formula, symmetry, system, theory, remark, result
K₂CdCl₄, C2/m, -, MACE-MPA-0 (machine-learned potential), -, E_f -1.69 eV per atom
In8P7As, Pmmm, -, HSE12s, -, D(E) averaged from about 0.4 eV below to about 0.4 eV above EF 0.371 states/eV per atom
TiTa₂Ru₅Al₂, P4/mmm, -, GGA-PBEsol, -, D(E) averaged from about 0.4 eV below to about 0.4 eV above EF 0.438 states/eV per atom; isotropic shear modulus μ (Hill approximation) 120.3 GPa; VRH-averaged elastic modulus E 309.1 GPa; c11 422.8 GPa; c12 135.7 GPa; c13 151.1 GPa
Sr₄Pd₈Bi₃Sb, Fmm2, -, r2SCAN+SOC, doubtful: it includes the strain energy of another functional's geometry, mixing energy relative to SrPd₂Bi and SrPd₂Sb in the Pmmn structure 0.215 meV per atom
CuAlSeTe, Cc, "P dopant on a Te site (P_{Te}), site fraction 1/10", GGA-PBEsol, -, substitution energy 0.43 eV
Pt2Si, I4/mmm, "Rh substituting for Si, 1 in 8", GGA-PBEsol, doubtful, substitution energy 4.07 eV
TaRu2Rh, P4/mmm, "neutral Ru-on-Rh antisite, 32-atom cell", r²SCAN, -, mean outward relaxation of the nearest neighbours around the defect -0.002 Å; maximum atomic displacement in the host lattice 0.006 Å
Cs₄RhO₄, I4/m, "F dopant on an O site (F_{O}), site fraction 1/16", r²SCAN, not the ground state, highest spin magnetic moment among all atomic sites 1.474 Bohr magnetons
CaO₂ (calcium dioxide), Immm, -, HSE, -, computed VBM–CBM gap 4.25 eV
CuAsSe, Pnma, "(100) surface, 5.8 Å film", r2SCAN+SOC, doubtful: it includes the strain energy of another functional's geometry, surface energy 0.38 J m⁻²
Sc4GeSe3, I4/mmm, "neutral Ge vacancy, 32-atom cell", HSE, -, D(E) averaged from about 0.4 eV below to about 0.4 eV above EF 0.411 states/eV per atom
Pu₂Rh₂In, P4/mbm, "(100) face, t_film = 3.7 Å", r²SCAN, -, magnetic moment 2.15 μ_B/atom
Cs₂PdSe₂, Pbam, -, HSE, -, computed VBM–CBM gap 1.96 eV
W₅MoAl₂, P4̄m2, -, GGA-PBEsol, -, D(E) averaged from about 0.4 eV below to about 0.4 eV above EF 0.407 states/eV per atom; isotropic shear modulus μ (Hill approximation) 147.1 GPa; VRH-averaged elastic modulus E 371.8 GPa; c11 527.2 GPa; c12 127.9 GPa; c13 135.7 GPa
Ta₂WB₂, P4/mbm, "(100) face, t_film = 9.1 Å", GGA-PBEsol, -, work function Φ 4.32 eV
U₄Re₇Si₆, Im3̄m, "neutral missing Si atom (V_{Si}), calculated in a cell of 34 atoms", HSE, -, D(E) averaged from about 0.4 eV below to about 0.4 eV above EF 0.576 states/eV per atom
Ru₄NiSi₅, C2/m, "(100) face, t_film = 17.6 Å", GGA-PBEsol, -, surface energy 1.81 J m⁻²
ZrTi₂Te₆, P3̄1m, "2D sheet, thickness of 2 layers", rev-vdW-DF2, -, cleaving energy 0.39 J m⁻²
Sc₆S₅, C2/m, -, r²SCAN, -, bulk modulus 96 GPa
KLi₂F₃, I4/mmm, "neutral missing Li atom (V_{Li}), 54-atom supercell, referenced to the pure elements", r²SCAN, -, defect formation enthalpy ΔHf 6.90 eV
Pt₇Ga₂Sn, I4/mmm, "(100) face, t_film = 8.1 Å", GGA-PBEsol, -, surface energy 1.78 J m⁻²
Rb2TeBr4I2, I4/m, -, PET-MAD-S 1.6+D3(BJ) (machine-learned potential), -, bulk modulus 13 GPa
CuAg₃Cd₂Ge₂S₄Se₄, C2, -, PBEsol+D3, doubtful: it includes the strain energy of another functional's geometry, mixing energy relative to Cu₂CdGeS₂Se₂ and Ag₂CdGeS₂Se₂ in the Fmm2 structure 0.112 meV per atom
TaWGeSi₃, P4mm, "vanadium dopant on a W site, site fraction 1/4", r²SCAN, -, substitution energy -0.36 eV